Simulation summary

holes self-trapped as a peroxide in the +2 charge state in amorphous gallium zinc oxide (Ga:Zn atomic ratio 5:1), on atoms within a few Å of an O site at the top of the valence band, originally bonded to Ga at 1.75 Å, Ga at 1.79 Å by DD-PBE0 (remark: a learned potential made the glass; not checked against measurements, and a related check on crystals missed; a single hole may be bound too weakly; one site in one model) -> correlation energy U -0.33 eV
clean W(110), HfCl4 adsorbed on a full inhibitor layer of 1,2-ethanedithiol (bound by ethanedithiol → C2H4* + 2 S* + H2; 2.0 per nm²), A = 1.48 nm² per cell by transition-state theory on rev-vdW-DF2//r2SCAN+rVV10 (remark: not checked against measurements; the inhibitors move aside, over an unknown barrier; with estimated vibrations) -> Arrhenius activation energy for molecular desorption (250 °C) 0.86 eV, log10(k_des/s⁻¹) for molecular desorption at 150 °C 8.1, log10(k_des/s⁻¹) for molecular desorption at 250 °C 10.0, log10(k_des/s⁻¹) for molecular desorption at 350 °C 11.4
Gd/F co-substituted polar orthorhombic Hf0.5Zr0.5O2, Gd at 3.12% of the cation sublattice and F at 1.56% of the anion sublattice, stress-free, Zr16Hf15GdO63F SQS supercell, one configuration by r²SCAN (remark: not checked against measurements) -> tr(ε_∞)/3 4.83
amorphous Si3N4 film surface with NH2 and NH site densities of 4.3 and 4.3 nm⁻², respectively, reaction N-H* + MoCl5 → N-MoCl4* + HCl at a full inhibitor layer of 1,2,4-triazole (bound by triazole + NH2* → C2H2N3* + NH3; 3.4 per nm²), A = 1.16 nm² per cell by HSE06-D3(BJ)//r2SCAN+rVV10 (remark: not checked against measurements; its edge-sharing tetrahedra may be unusually reactive; one patch of a glass that a learned potential made; the slab has a lower form) -> E_TS − E(separated reactants) 1.36 eV, activation energy from the adsorbed state 2.91 eV, change in transition-state energy due to the inhibitor (inhibited − uninhibited, most favorable site on each) 2.62 eV, reaction energy from the separated reactants to the adsorbed products 0.26 eV, reaction energy to the fully separated products, referenced to the separated reactants -0.11 eV
ordered In0.125Al0.875N [Cm, monoclinic], chromium incorporated on the aluminum sublattice, alloy with ordered site occupancy, 4b crystallographic site with 4 adjacent nitrogen atoms, 1.89 Å away on average by r2SCAN with HSE06 band edges (remark: such peaks were too low in GaN; this method missed its lab check on levels) -> luminescence band maximum for radiative capture of a hole by the defect with charge 0 1.94 eV
the second intermediate in the aqueous cleavage of the Ti-O bond of Ti(OH)3-OTi(OH)3 (a cluster model of TiO2) by HO2⁻ (keeping its O-O bond), 3 further explicit waters, etchant at 1 mol/L, a path on which the metal first binds the new group; at this point: with the bond whole and a new group other than water on the metal by ωB97M-V/SMD//B3LYP-D4 -> Wiberg bond index of the Ti–O bond to the leaving group 1.17, intrinsic atomic orbital (IAO) charge on the Ti center 1.48 e, leaving-oxygen IAO charge -0.77 e
amorphous Ga2O3, O atom (neighbours Ga at 1.84 Å (which has 4 O), Ga at 1.90 Å (5 O), Ga at 1.91 Å (3 O); 3.06 Å from the defect) at an O vacancy (charge 0; the missing O was bonded to 3 Ga; nearest metals Ga at 1.5 Å, Ga at 1.7 Å, Ga at 2.2 Å, Ga at 3.3 Å and Ga at 3.5 Å), 1 eV broadening, energy scale calibrated to ZnO's measured peak by r2SCAN with half a core hole (remark: not checked against measurements; a learned potential made the glass) -> O K-edge XAS peak cross-section (1st of 2 peaks) 1.24 Mb, absolute height of the 2nd of 2 peaks in the oxygen K-edge absorption spectrum 0.70 Mb
amorphous In-Ga-Zn oxide (In:Ga:Zn = 3:1:1), In atom (bonded to 5 O; to 6 O without the defect; 2.33 Å from the defect) at an O vacancy (charge +2; the missing O was bonded to 3 In; nearest metals In at 2.1 Å, In at 2.2 Å, In at 2.3 Å, In at 3.2 Å and In at 3.3 Å) by HSE06 on r2SCAN geometries (remark: such values missed their lab check, which had only other elements; a learned potential made the glass) -> C_Q (e²qQ/h) of ¹¹⁵In -255 MHz
Ir(211) surface with adsorbed Ir(acac)(CO)2, acac: acetylacetonate by optB88-vdW//rev-vdW-DF2 (remark: the same calculation in rev-vdW-DF2 missed its lab check on binding energies) -> adsorption free energy in the harmonic approximation at 200 °C and 10 Pa -2.87 eV, adsorption free energy in the harmonic approximation at 300 °C and 10 Pa -2.58 eV, adsorption free energy in the harmonic approximation at 400 °C and 10 Pa -2.29 eV
two-atom system of uncharged As and Hg in free space, lowest-energy state found, classical scattering from the repulsive branch, as a function of c.m. collision energy by scalar-relativistic Hartree-Fock (remark: not checked against measurements) -> diffusion cross-section Q⁽¹⁾ at E = 100 eV 4.94 Å², diffusion cross-section Q⁽¹⁾ at E = 300 eV 3.22 Å², diffusion cross-section Q⁽¹⁾ at E = 1000 eV 1.83 Å², diffusion cross-section Q⁽¹⁾ at E = 3000 eV 1.01 Å²
Ge-I, phosphorus–phosphorus complex (P_Ge–P_Ge), minimum-energy configuration at every charge state by r²SCAN -> relaxation volume ΔV_rel of the 0 charge state -0.1 Å3, strain derivative of the formation energy in charge state 0 under tensile biaxial strain in the (001) plane 1 meV/%, strain sensitivity of the defect formation energy under [110] uniaxial tensile stress, signed minimum over orientations (q = 0) -64 meV/%, highest slope of formation energy vs. tensile strain among defect orientations, uniaxial stress along [110], charge 0 64 meV/%
the gas-phase dissociation GaMe(OSiH3) → GaMe + SiH3O by PBE0-D3(BJ)//ωB97X-D3(BJ) (remark: not checked against measurements) -> bond dissociation energy D_0 3.09 eV